{"compound": "zincite (zinc oxide)", "system": "oxygen interstitial (O_i), charge +1, spin 1/2, about C1 symmetry, nucleus: Zn with 4 O at 1.91 to 2.07 Å, 2.07 Å from the atom with the most spin", "method": "DD-PBE0 on HSE06 geometries", "remark": "the isotropic part lacks core polarization", "a_iso(⁶⁷Zn) [MHz]": -8.82, "Zn-67 anisotropic HFCC A_dip (A∥ = A_iso + 2A_dip) [MHz]": 2.30}
{"compound": "InGaZnO4", "space_group": "P2/m", "system": "W on In's site next to a vacancy of Zn, Ga and Zn ordered in rows, charge +2, spin 1/2, on the In site with 6 O at a mean 2.19 Å, about C1 symmetry, nucleus: Zn with 4 O at 1.97 to 2.00 Å, 2.0 Å from the atom with the most spin", "method": "HSE06", "remark": "not fully relaxed; the isotropic part lacks core polarization", "a_iso(⁶⁷Zn) [MHz]": -15.8, "Zn-67 anisotropic HFCC A_dip (A∥ = A_iso + 2A_dip) [MHz]": -0.94}